Calculated properties

When tetragonal Cu2 Mg1 Se4 Sn1 (I-4) is calculated with DFT-HSE06, the volume is 24 Å³ per atom.

When La2ZnSnO6 (P21/c) is calculated with DFT-r2SCAN, the formation energy is -2.8 eV per atom.

We ran RPBE on the (100) surface of SrPd2Bi2 (P21/m) (remark: relaxed again to a volume 8% larger than its try's) and found that its adsorption energy of H by RPBE is 0.08 eV.

We ran DFT-HSE06 on Cs2PdC2 (P-3m1) and found that its calculated least direct gap is 2.61 eV and its calculated band gap with spin-orbit coupling is 2.49 eV.